[DFT (r2SCAN)] hexagonal ZrCuZn [P63/mmc]: (ρλ)_max (worst transport axis) = 24.3 ×10⁻¹⁶ Ω m²
[r2SCAN+U] monoclinic Rb3NpF7 [Cm]: rubidium 4p occupation number per atom = 6.0, Rb 4p-band center vs. VBM (occupied states) = -9.00 eV, neptunium 6d occupation number per atom = 1.2, Np 6d-band center vs. VBM (occupied states) = -4.08 eV, neptunium 5f occupation number per atom = 3.6, Np 5f-band center vs. VBM (occupied states) = -0.72 eV